{"formula": "bixbyite In2O3", "case": "Os_In, charge +3, spin 1, on the In site with 6 O at a mean 2.19 Å, about C2 symmetry, nucleus: In with 6 O at 2.10 to 2.34 Å, 3.41 Å from the atom with the most spin, mean of 2 alike", "xc": "PBEsol on HSE06 geometries", "remark": "the isotropic part lacks core polarization", "isotropic ¹¹⁵In hyperfine coupling a [MHz]": 90.5, "axial ¹¹⁵In hyperfine coupling b (A∥ = a + 2b) [MHz]": 4.28}